Simulation summary

hybrid DFT (HSE06) predicts that B hopping along Si¹⁺-O-Si⁴⁺ at a thick Si(001)/SiO2 interface, model C (across 19: Si-O-Si 144°) has a form. energy w.r.t. the atom in c-Si of 2.99 eV, a site energy difference (final site minus initial site) of 0.490 eV and an activation barrier E_a for the diffusion jump of 1.40 eV. r²SCAN (our DFT code, cutoff ev: 600, lead ang: 30, mesh ang: 32, transmission mesh ang: 130) gives a Σ = 5 (210) boundary in cobalt containing sulfur in interstitial void 1 a specific resistance AR of 1.324 fΩ m². LDA (VASP, on a learned potential's structure, mesh ang: 32) predicts that a Σ5(210) grain boundary in Ir with P in hole 1 and B in hole 2, in a 2-fold cell has a ΔE_seg per defect of -1.79 eV. MP2 (PySCF, basis: jul-cc-pV(5+d)Z) predicts that the AlF insertion step at the H₃Si–PH₂ bond has a reaction energy E_rxn of -88.04 kJ/mol.